First-principles data

HSE gives the (11-20) surface of K2Na2HgAs2 (R-3m) (5.3 Å film) a computed band gap of 1.32 eV.
GGA-PBEsol gives trigonal Pt3Pd2Zn4 (P-3m1) an elastic constant C33 of 302.1 GPa, an elastic constant C44 of 52.70 GPa, a Poisson's ratio (Hill average) of 0.373, a longitudinal speed of sound in a polycrystal of 4.347 km/s, a transverse speed of sound in a polycrystal of 1.956 km/s and an elastic Debye temperature of 272.4 K.
PET-OMat-S (machine-learned potential) predicts that the Ge_As defect (site 2 of 2) in rhombohedral In7P3As4 (R3) (site fraction 1/8) has a substitution energy of 1.13 eV.
PET-OMAD-S (machine-learned potential) predicts that tetragonal Au2AgIn (I-4m2) has an elastic constant C44 of 20.87 GPa, a Poisson's ratio (Hill average) of 0.413, a longitudinal speed of sound in a polycrystal of 3.135 km/s, a transverse speed of sound in a polycrystal of 1.206 km/s and an elastic Debye temperature of 155.8 K.
GGA-PBEsol gives a neutral Ru-on-Cu antisite in Ba3RuCu2O9 (P-3m1) (30-atom cell, from the pure elements) (remark: doubtful) a formation energy of -2.76 eV.
HSE gives a (110) film of Nb8Pt (t ≈ 14 Å, outermost Nb atoms replaced with Mo) a density of states within about 0.2 eV of the Fermi level of 0.749 states/eV per atom.
r²SCAN+rVV10 gives the Si_P defect in triclinic MgMn2P2O8F2 (P-1) (site fraction 1/4) a computed widest gap near the Fermi level of 0.710 eV and a computed gap between filled and empty levels of 0.710 eV.
HSE gives the Zn_Pt^× defect in cubic PtZn3 (Pm-3m) (32-atom host supercell, Pt-rich regime) (remark: doubtful: it includes the strain energy of another functional's geometry) a formation energy of 2.52 eV.
PBEsol+DMFT gives monoclinic MgRuO4 (0 0 1) (P2/c) (thickness t = 10.1 Å) a largest lasting moment of a d shell in the paramagnet of 1.064 μB and a largest instantaneous moment of a d shell of 1.889 μB.
r²SCAN gives triclinic AuGaTe3 (P-1) (remark: doubtful: it includes the strain energy of another functional's geometry) a formation energy of -0.16 eV per atom.
HSE predicts that the Cu_Co defect in monoclinic Ac2CoSnO6 (C2/m) (site fraction 1/4) (remark: not the ground state) has a computed gap between filled and empty levels of 2.788 eV, a net spin moment of the cell of 10 μB and a largest spin moment on one atom of 2.695 μB.
r²SCAN gives monoclinic Fe2Ir (1 0 0) (C2/m) (thickness t = 4.2 Å) a magnetic moment of 2.47 μB per atom.